First-principles data

adsorbate-free Ge(100) with buckled Ge-Ge dimers in a p(2×2) arrangement, Ta atom (in C8H24N4Ta; bonded to 4 N, and to Ge of the surface) of the adsorbed product of the step Ta(NMe2)5 → Ta(NMe2)4* + NMe2*, areal coverage of 0.78 per square nanometer by r2SCAN on r2SCAN+rVV10 geometries (remark: the product may have lower forms) => Bader charge of Ta (ground state) 2.32 e
NbC in Fm-3m, Sn migration by the vacancy mechanism, on C's site, paired with a vacancy of C by PBEsol on r2SCAN geometries (remark: not checked against measurements; the ideal crystal is unstable in this method; activation energies built on it missed their lab check) => migration barrier (in all three dimensions) 2.79 eV, top of the highest hop in which the guest moves (above the lowest guest-vacancy pair) 2.56 eV
Cu_Si + H near the SiO2/Si(001) interface, 3.6 Å from interface 1 on the Si side by r²SCAN (remark: one site in one model; not checked against measurements) => transition level above valence band of Si (0/-1) 0.47 eV
cubic Y2O3 in Ia-3, Zn migration by the interstitial mechanism, path: the lowest for long-range travel, charge +2 by HSE06 (remark: not checked against measurements) => lowest principal value of the saddle's elastic dipole less the ground state's orientation average (positive if it expands the crystal) -10.0 eV, middle principal value of the saddle's elastic dipole less the ground state's orientation average (positive if it expands the crystal) -0.2 eV, highest principal value of the saddle's elastic dipole less the ground state's orientation average (positive if it expands the crystal) 1.4 eV
Ru substituting for Si at the coincidence interface of tetragonal MoSi2(110) with Ta-terminated WC-type TaN(0001), solute coverage 1 atom per 0.71 nm², 4:9 coincidence cell, 0.1° rotation, TaN strained 2.8% and 2.5% by r²SCAN (remark: not checked against measurements; an idealized interface, with no sites tried inside the TaN; may not be fully relaxed; the host has moments that may be an artifact; the conductor would break within itself first) => free-surface segregation energy from a substitutional site in bulk MoSi2 (negative if bound) (solute on the MoSi2 fracture surface) -3.37 eV
amorphous oxide of Ga and Zn in the atomic ratio 1:2, Ga atom (neighbours O at 1.88, 1.95, 1.97 and 2.05 Å; nearest metal Zn at 2.76 Å; 2.64 Å from the defect) with the most spin in its sphere at an O vacancy holding one H (charge 0; as H on metal; the missing O was bonded to 2 Ga and 1 Zn; nearest metals Zn at 1.6 Å, Ga at 2.0 Å, Ga at 2.6 Å, Ga at 3.2 Å and Zn at 3.2 Å) by r²SCAN (remark: not checked against measurements; a learned potential made the glass; it may ionize in a larger cell; this method's Ga and In couplings were 30 to 70% too small in two measured radicals; the isotropic part lacks core polarization; this form is never the stable one in HSE06) => isotropic ⁶⁹Ga hyperfine coupling 1740 MHz, principal ⁶⁹Ga hyperfine value (smallest in size) 1684 MHz, principal ⁶⁹Ga hyperfine value (middle in size) 1689 MHz, principal ⁶⁹Ga hyperfine value (largest in size) 1848 MHz
TaSi2 in P6222, freestanding 1.13 nm thick membrane with (10-11) surface orientation, made, 29 atomic layers, symmetric Si termination, as-cut d_12 = 0.67 Å to the subsurface Si layer by r²SCAN => relaxed interlayer spacing (layers 1 and 2 from the top) 0.034 Å, relaxed interlayer spacing (layers 2 and 3 from the top) 0.622 Å, relaxed interlayer spacing (layers 3 and 4 from the top) 0.395 Å
initially clean Mo(100) surface with F at a coverage of 5.1 × 10¹⁴ cm⁻², recoil ejection of F from the surface, PKA: outermost F with 2 F–Mo bonds to the surface, E_PKA = 6.045 eV, direction: outward normal, cell: 0.79 nm², temperature: 0 K, one trajectory by r2SCAN molecular dynamics (remark: the fragment may still share charge with the slab where its flight was stopped) => gain in potential energy (at 7.06 fs) 0.94 eV, gain in potential energy (at 15.05 fs) 2.33 eV, gain in potential energy (at 22.84 fs) 3.28 eV, gain in potential energy (at 33.9 fs) 4.07 eV, gain in potential energy (at 46.8 fs) 4.46 eV
GB diffusion of O in the Σ5 (310)[001] symmetric tilt GB of fcc Ag by PBEsol (remark: the same calculation in r2SCAN missed its lab check) => activation energy including any defect formation (along [001]) 0.36 eV, activation energy including any defect formation (along [1-30]) 0.72 eV, activation energy in the easiest direction minus the bulk's -0.12 eV, activation energy in the easiest direction minus the bulk's, plus the segregation energy -1.02 eV
clean Co(0001), C atom (bonded to H, 2 C and Mo; C-C 1.45 to 1.46 Å, C-Mo 2.23 Å) of intact adsorbed Mo(C6H6)2, areal coverage of 1.19 per square nanometer by r2SCAN+rVV10 (remark: partly dissociated, with a bond stretched by over 18%) => bond length C-H 1.09 Å, height above the adsorbate-free surface's top heavy atom 3.0 Å
acidic hydrolysis of the Si-Si bond of Si(SiH3)2F-SiH3 (Si cluster model) by H3O⁺(aq), associative pathway, 3 additional explicit waters, etchant concentration 1 mol/L by PBE0-D3(BJ)/SMD//B3LYP-D4 (remark: this method missed its lab check; probably too high, as the hydronium must stay beside the bond) => Gibbs energy of the reactant complex relative to the separated reactants (25 °C) 33.3 kJ/mol, Gibbs energy of the second transition state relative to the separated reactants (Si-Si breaks and 2 H transfers, 25 °C) 163.7 kJ/mol, Gibbs energy of the product complex relative to the separated reactants (25 °C) -28.8 kJ/mol
wurtzite CdS (P6₃mc) containing 1.2×10²¹ cm⁻³ of In on the Cd site (6.25% substitution), neutral dopants in a periodic supercell, lattice constants fixed at the undoped r2SCAN+rVV10 values, without SOC by r²SCAN (remark: the same calculation in HSE06 missed its lab check) => optical effective mass along c (undoped host with as many electrons in rigid bands) 0.487 m_e, optical effective mass perpendicular to c (undoped host with as many electrons in rigid bands) 0.519 m_e
Mo3Si in Pm-3n, He bound to the Mo vacancy, He coordination: 2 Mo + 4 Si by r²SCAN => vibrational energy ħω of He in the fixed host (lowest of three modes) 54 meV, vibrational energy ħω of He in the fixed host (middle of three modes) 65 meV, vibrational energy ħω of He in the fixed host (highest of three modes) 65 meV
polar orthorhombic (Pca21) HfO2 with Sr on 3.12% of the cation sites and Ta on 6.25% of the cation sites, stress-free, one quasi-random Hf29Ta2SrO64 cell, lowest unconstrained path found for polarization reversal in 32 formula units by r2SCAN+rVV10 => volume per cation site (at the transition state) 33.05 Å³, computed band gap (at the transition state) 4.18 eV
InGaZnO4 in P2/m, interstitial F next to interstitial F, with its cations ordered, net spin 0 μB at charge 0 and 1 μB at charge -1, in a metastable form at charge 0 by HSE06 (remark: it has rearranged away from the named sites; one charge is never the lowest (negative U)) => mass-weighted displacement ΔQ between the charge states (0/-1) 10.86 amu^½ Å, largest displacement of an atom between the charge states (0/-1) 1.74 Å
amorphous Ru72W18C10, melt-quenched by PBEsol (remark: one sample is partly crystalline; a learned potential made the glass) => density 13.4 g/cm³
H2O* → OH* + H* on acac-precovered Ru(0001) (2.5 acac/nm²), 1.59 nm² cell, acac: acetylacetonate by RPBE//rev-vdW-DF2 (remark: any barrier to entering the layer is left out) => energy of the transition state relative to the gas-phase reactant 0.65 eV
reaction Cu(CF3C(O)CC(CF3)O)(cod)* → Cu(cod)* + CF3C(O)CC(CF3)O* on Al/Cu-terminated θ-CuAl2(101), cod: 1,5-cyclooctadiene by r2SCAN+rVV10//rev-vdW-DF2 (remark: the same calculation in rev-vdW-DF2 missed its lab check; the saddle has no imaginary mode on a rigid slab) => activation barrier from the adsorbed reactant 0.24 eV
heavily doped AlSb (F-43m) with 1.56% substitution of Al by Mg ([Mg] = 2.7×10²⁰ cm⁻³), neutral dopants in a periodic supercell, lattice constants fixed at the undoped r2SCAN+rVV10 values, without SOC by LAK on r2SCAN geometries (remark: not checked against measurements) => number of free holes per dopant 1
4H-SiC in P63mc, O on C's site next to Ti on Si's site, 4H polytype, charge +1, spin 1/2, on the hexagonal site of C and the quasi-cubic site of Si, about Cs symmetry, nucleus: Si with 4 C at 1.83 to 1.91 Å, 3.11 Å from the atom with the most spin, mean of 2 alike by DD-PBE0 on HSE06 geometries => net spin on the atom (in its Voronoi cell) 0.007 electrons
GaAlAs2 (P-4m2) with Mg on 12.5% of the Ga sites (1.4×10²¹ cm⁻³), ordered alloy, periodic array of neutral dopants, at the undoped r2SCAN lattice, no spin-orbit coupling by r²SCAN (remark: the same calculation in HSE06 missed its lab check) => computed change in the band gap (undoped host with as many holes in jellium) 0.026 eV, rise of the absorption edge (undoped host with as many holes in jellium) 0.409 eV, optical effective mass (undoped host with as many holes in jellium) 0.514 m_e, unscreened plasma energy (undoped host with as many holes in jellium) 1.92 eV
La,Ta-codoped polar orthorhombic HfO2 (Pca2₁) with 6.25% La and 6.25% Ta on the cation sites, 0% biaxially strained (001) film, disorder represented by a single Hf28La2Ta2O64 SQS, concerted polarization flip via Pbcm as the oxygens pass between cations from one side of their plane to the other by LDA (remark: not checked against measurements) => switching barrier 152.4 meV per formula unit, energy of the reversed state relative to the start, with the dopants left in place 0.0 meV per formula unit, spontaneous polarization (half the charge switched along c) 68.4 μC/cm²
P21/c Hf0.5Zr0.5O2 with 12.5% of the cations replaced by Y and 6.25% by W, fully relaxed, single Hf13Zr13Y4W2O64 SQS by HSE06 on r2SCAN+rVV10 geometries (remark: not checked against measurements) => energy relative to the polar Pca21 phase -52.3 meV per formula unit
hexagonal La2O3, chromium-on-lanthanum substitution (Cr(La)), spin state with total moment 5 μB for defect charge -2 and 4 μB for defect charge -3 by HISS (remark: one charge is never the lowest (negative U); the spin is unsure; it has rearranged away from the named sites; such barriers missed their lab check, and real ones can be far lower) => classical capture barrier from the configuration-coordinate curves (electron capture at charge -2) 0.09 eV
baddeleyite (ZrO2), barium-on-zirconium substitution (Ba(Zr)), spin state with total moment 2 μB for defect charge +2 and 1 μB for defect charge +1 by DD-r2SCAN (remark: the same atoms are lower as another defect; the host also self-traps holes; such values missed their lab check) => vertical photoionization energy (hole release from charge +2) 2.45 eV
reaction CH2CHCC* + O* → CHCHCC* + OH* on the Rh(100) surface by harmonic transition-state theory on rev-vdW-DF2 (remark: this method missed its lab check on barriers) => log10 of the forward rate constant in s⁻¹ (200 °C, per site at unit coverages) -0.3, log10 of the forward rate constant in s⁻¹ (300 °C, per site at unit coverages) 2.0, log10 of the forward rate constant in s⁻¹ (400 °C, per site at unit coverages) 3.6, log10 of the backward rate constant in s⁻¹ (300 °C, per site at unit coverages) 1.5
NH3-assisted aqueous hydrolysis of the Si-Si bond of Si(OH)F-Si on a cage edge, in a ten-atom silicon cluster model capped with H mimicking a (100) face, associative pathway, 3 additional explicit waters, etchant concentration 1 mol/L by ωB97M-V/C-PCM//B3LYP-D4 (remark: this method missed its lab check) => Gibbs energy of the reactant complex relative to the separated reactants (25 °C) 9.9 kJ/mol, Gibbs energy of the first transition state relative to the separated reactants (Si-O forms and H transfer, 25 °C) 50.7 kJ/mol, Gibbs energy of the first intermediate relative to the separated reactants (adduct, 25 °C) 8.2 kJ/mol, Gibbs energy of the second transition state relative to the separated reactants (Si-Si breaks, 25 °C) 34.3 kJ/mol, Gibbs energy of the second intermediate relative to the separated reactants (with the bond broken and a new group on the center, 25 °C) 1.5 kJ/mol, Gibbs energy of the third transition state relative to the separated reactants (H transfer, 25 °C) 16.3 kJ/mol
Al at the Σ9 (114)[1-10] symmetric tilt boundary in body-centred cubic W, taking the place of tungsten atoms, 2.35 solute atoms per square nanometre by PBEsol+SOC + Landauer transport (remark: the same calculation in r2SCAN missed its lab check on pure metals' clean boundaries; the functionals differ widely on the added resistance; may not be converged) => specific resistance added to the clean boundary's 0.040 fΩ m², specific resistance 1.63 fΩ m², mean electron reflection probability 56.9 %, Landauer conductance per area 0.3481 ×10¹⁵ S/m²
bilayer of GaSe-type Ga2SeTe (Se-Ga-Ga-Te from the bottom) sliding from AbbA BaaB to AbbA CbbC stacking, stacking notation starts at the bottom, capitals mark anions by r2SCAN+rVV10 (remark: not checked against measurements; the shear stress is rough) => peak interlayer shear stress (out of AbbA BaaB stacking) 243 MPa
bulk body-centred tetragonal (P42/mnm) ZnO by r2SCAN on r2SCAN+rVV10 geometries (remark: not checked against measurements) => energy relative to the bulk wurtzite (P63mc) phase 65.5 meV per cation
Dy2O3 in Ia-3, Zr on Dy's site, on the 8a site with 6 O neighbours at a mean 2.28 Å, in the growth that favours it most, with chemical potentials relative to the elements of -0.18 eV for Zr and -1.01 eV for Dy by r2SCAN with HSE06 band edges + a polaron self-interaction correction (remark: the guest's 4f shell is frozen; not checked against measurements) => formation energy with Fermi level at valence band top (charge 0) 0.31 eV
alpha-Al2O3 in R-3c, Mo on Al's site, net spin 1 μB at charge +2 and 2 μB at charge +1 by DD-r2SCAN (remark: such barriers missed their lab check, and real ones can be far lower) => Marcus capture barrier (hole capture at charge +1) 0.57 eV